Crystal & Symmetry & Case & Theory & μ_e in the photovoltaic cell [cm² V⁻¹ s⁻¹] & Hole mobility (μ_h) of the cell's absorber [cm² V⁻¹ s⁻¹] \\
\hline
KCuTe & P63/mmc & light: sun, lifetime: 1, gap: HSE06, bands: semilocal & AMSET (on r2SCAN's bands) & 272.5 & 104.2 \\